First-principles data

Task: estimate the BEEF-vdW on rescaled rev-vdW-DF2 geometries result for Ag substituting for one Al atom at a depth of 5.7 Å in Al-terminated NiAl(100) (remark: the same calculation in rev-vdW-DF2 missed its lab check on pure metals; the clean slab may be magnetic).
Answer: substitutional formation energy E_form (Ag supplied by solid silver, Al removed to solid aluminum) 1.86 eV

Q: What does r²SCAN give for an O atom (bonded to 3 In and 1 Zn; 2.97 Å from the defect) at an O vacancy (charge +2; the missing O was bonded to 4 In; nearest metals In at 1.8 Å, In at 2.4 Å, In at 2.9 Å, In at 3.0 Å and Zn at 3.2 Å) in indium zinc oxide (amorphous, 5 In per 1 Zn) (remark: not checked against measurements; a learned potential made the glass; without the cell's charged background, about 0.2 eV higher per unit of positive charge; with the core hole its sign may differ)?
A: The initial-state contribution to the O 1s binding energy shift from the average over O atoms in the defect-free film is 0.04 eV and the initial-state O 1s core-level binding energy shift relative to the same atom in the defect-free structure is 0.15 eV.

Q: What does G0W0@ωB97X-D3(BJ)//ωB97X-D3(BJ) give for gaseous SnMe3Cl (name: chlorotrimethyltin) (remark: not checked against measurements)?
A: The vertical ionization energy from occupied level 2 (counted from the HOMO, degenerate levels as one) is 11.5 eV, the vertical ionization energy from occupied level 3 (counted from the HOMO, degenerate levels as one) is 11.7 eV, the vertical ionization energy from occupied level 4 (counted from the HOMO, degenerate levels as one) is 14.3 eV, the vertical ionization energy from occupied level 5 (counted from the HOMO, degenerate levels as one) is 14.6 eV, the vertical ionization energy from occupied level 6 (counted from the HOMO, degenerate levels as one) is 15.6 eV and the vertical ionization energy from occupied level 7 (counted from the HOMO, degenerate levels as one) is 22.3 eV.

Task: estimate the r²SCAN result for an O atom (bonded to 3 In and 1 Ga; 3.71 Å from the defect) at an O vacancy holding one H (charge +1; as H on metal; the missing O was bonded to 1 In, 2 Ga and 1 Zn; nearest metals Ga at 1.8 Å, In at 2.3 Å, Ga at 2.8 Å, Zn at 2.9 Å and Zn at 3.2 Å) in amorphous In-Ga-Zn-O (In:Ga:Zn = 1:4:1) (remark: not checked against measurements; a learned potential made the glass; without the cell's charged background, about 0.2 eV higher per unit of positive charge; with the core hole its sign may differ).
Answer: initial-state contribution to the O 1s binding energy shift from the average over O atoms in the defect-free film -0.22 eV and initial-state O 1s core-level binding energy shift relative to the same atom in the defect-free structure -0.19 eV

Task: estimate the r²SCAN+rVV10 result for a free-standing (-111) film of 5 cation layers cut from monoclinic (P21/c) HfO2 (with 1 HF taken up on each face per 44 Å² cell) (remark: not checked against measurements).
Answer: average M–OH bond length for surface OH coordinated to 2 cations 2.16 angstrom and mean Bader charge q_B of surface OH species shared by 2 metal centres -0.67 e

Q: What does HSE06-D3(BJ)//r²SCAN+rVV10 give for the etch step (*Ge)2(*GeH)SiH + HCl(g) → (*Ge)(*GeH)SiHCl + *GeH (HCl breaking the Si-Ge back bond) on (2×1)-reconstructed Si0.5Ge0.5(100) surface with each dimer atom terminated by one hydrogen atom (at the silicon atom that originally has one 1.49 Å Si-H bond and 2.38, 2.39 and 2.45 Å Si-Ge bonds, losing the 2.38 Å bond, 1.22 nm² per cell) (remark: not checked against measurements; one random arrangement of the alloy)?
A: The adsorption energy E_ads before reaction (negative = exothermic) is -0.25 eV, the relative energy of the product (separated reactants = 0) is -0.02 eV and the E(product) − E(separated reactants) at the best site found is -0.17 eV.

Q: What does HSE give for S on C's site next to a vacancy of Si in 4H-SiC (space group P63mc) (4H polytype, charge 0, spin 1, on the hexagonal site of C and the hexagonal site of Si, about Cs symmetry, nucleus: S with 3 Si at 2.16 to 2.17 Å, part of the defect, 3.04 Å from the atom with the most spin)?
A: The e²Qq/h of ³³S is 11.8 MHz, the asymmetry parameter η is 0.05, the net unpaired spin inside the atomic Voronoi polyhedron is 0.023 electrons, the s-orbital spin population in the atom's PAW sphere is -0.003 electrons, the atomic p spin population ρ_p (PAW sphere) is 0.004 electrons and the atomic d spin population ρ_d (PAW sphere) is 0.005 electrons.

Q: What does rev-vdW-DF2//r²SCAN+rVV10 give for bare Mo(211) following nitrogen adsorption, 2.1 × 10¹⁴ cm⁻² N added (0.97 nm² supercell) (remark: its electronic state is in doubt; r2SCAN+rVV10 missed its lab check on level shifts; r2SCAN+rVV10's magnetism here may be an artefact)?
A: The work function Φ is 4.45 eV and the ΔWF vs. unmodified surface is 0.10 eV.